Compound, System, Theory, Remark, Lowest eigenvalue of the saddle-point elastic dipole tensor relative to the orientation-averaged ground state (positive for lattice expansion) [eV], "Middle eigenvalue of ΔP = P_saddle − ⟨P_ground state⟩, with ⟨ ⟩ the average over orientations (positive for lattice expansion) [eV]", Largest principal value of the saddle-point elastic dipole tensor relative to the orientationally averaged ground-state dipole tensor (positive for lattice expansion) [eV]
fcc nickel, "migration of the Cu_Ni–v_Ni pair, path: the lowest for long-range travel", DFT (PBEsol), a rival form or path lies close; the same calculation in RPBE missed its lab check, -1.0, -0.2, 8.1